monoclinic CdHgZn8S2Te8 [Cm] was studied in r2SCAN meta-GGA, where its directionally averaged hole effective mass (harmonic mean) equals 0.246 m0 and its enthalpy of mixing ΔH_mix from the R3m end members HgZn4STe4 and CdZn4STe4 equals 0.018 meV atom⁻¹.
rhombohedral La2YLuO6 [R3] was studied in HSE06 hybrid DFT, where its directionally averaged hole effective mass (harmonic mean) equals 1.445 m0 and its enthalpy of mixing ΔH_mix from the R-3 end members LaLuO3 and LaYO3 equals 0.112 meV atom⁻¹.
cubic MgCuP [F-43m] was studied in optB88-vdW, where its directionally averaged hole effective mass (harmonic mean) equals 0.226 m0.
monoclinic Ca4PBr5 [C2/m] was studied in r2SCAN+SOC (remark: doubtful), where its directionally averaged hole effective mass (harmonic mean) equals 0.926 m0.
Within DFT (PBEsol), tetragonal Tl4NiPtBr8 [I4/mmm] (remark: doubtful) is found to have a directionally averaged hole effective mass (harmonic mean) of 1.366 m0.
monoclinic Cu4Mg2TiSnS2Te6 [Cm] was studied in GAM, where its directionally averaged hole effective mass (harmonic mean) equals 0.538 m0.
monoclinic Fr3YLu2S6 [C2/m] was studied in DFT (PBEsol), where its directionally averaged hole effective mass (harmonic mean) equals 0.552 m0, its Hill-averaged shear modulus GH equals 28.77 GPa, its Hill-averaged Young's modulus equals 71.63 GPa, its maximum zone-centre vibrational frequency of the computational cell equals 273.8 cm^-1, its enthalpy of mixing ΔH_mix from the R-3m end members FrLuS2 and FrYS2 equals 0.707 meV atom⁻¹ and its VRH Poisson's ratio equals 0.245.
Within DFT (PBEsol), tetragonal Cs8K2Cu2O4TeS [I4/mmm] (remark: doubtful) is found to have a directionally averaged hole effective mass (harmonic mean) of 1.976 m0.
monoclinic MgCdZn3Te5 [Cm] was studied in r2SCAN+rVV10+SOC, where its directionally averaged hole effective mass (harmonic mean) equals 0.225 m0.
monoclinic W2Te3S [Cm] was studied in rVV10, where its directionally averaged hole effective mass (harmonic mean) equals 1.401 m0, its Hill-averaged shear modulus GH equals 29.21 GPa, its Hill-averaged Young's modulus equals 71.23 GPa, its maximum zone-centre vibrational frequency of the computational cell equals 344.0 cm^-1, its enthalpy of mixing ΔH_mix from the P63/mmc end members WS2 and WTe2 equals 31.72 meV atom⁻¹ and its VRH Poisson's ratio equals 0.219.
A sheet of alpha-SnSe [Pnma] (3 layers) was studied in r2SCAN+rVV10, where its directionally averaged hole effective mass (harmonic mean) equals 0.209 m0.
Within r2SCAN+D3(BJ), monoclinic Bi5Sb3S12 [Pm] is found to have a directionally averaged hole effective mass (harmonic mean) of 2.367 m0 and an enthalpy of mixing ΔH_mix from the Pnma end members Sb2S3 and Bi2S3 of 5.025 meV atom⁻¹.
orthorhombic K2HfH4F2 [Amm2] was studied in rSCAN, where its directionally averaged hole effective mass (harmonic mean) equals 1.772 m0.
orthorhombic GaNbO4 [Pnc2] was studied in DFT (PBEsol) (remark: doubtful), where its directionally averaged hole effective mass (harmonic mean) equals 2.072 m0.
Within rVV10, a 2D sheet of monoclinic HfSn2S4Se2 [C2/m] (number of layers: 3) is found to have a directionally averaged hole effective mass (harmonic mean) of 0.248 m0.
orthorhombic Cd2HgS2Te [Imm2] was studied in TPSS (remark: doubtful: the gap is so narrow that the bands may be inverted), where its directionally averaged hole effective mass (harmonic mean) equals 0.107 m0.